{"compound": "clean Si(001)-2×1", "system": "reaction SiH4(g) → SiH3* + H* (dissociative adsorption) at the two atoms of one dimer (bare Si and bare Si), 2.36 nm² cell", "method": "r2SCAN+rVV10", "remark": "this method missed its lab check on barriers", "energy barrier measured from the adsorbed state [eV]": 0.23, "ETS − E(separated reactants) [eV]": -0.18, "energy barrier of the reverse step [eV]": 2.04}
{"compound": "methylated a-SiO2 (SiOCH model) with 2.8 Si-CH3 and 1.4 OH per nm²", "system": "reaction OH* + triazole → C2H2N3* + H2O (triazole = 1,2,4-triazole), slab cell with a surface area of 1.45 nm²", "method": "ωB97M-V//r2SCAN+rVV10", "remark": "r2SCAN+rVV10 missed its lab check on barriers; one patch of a glass that a learned potential made; the slab may have a lower form", "reaction barrier from the adsorbed state [eV]": 1.41, "energy of the transition state with respect to the separated reactants [eV]": 0.42}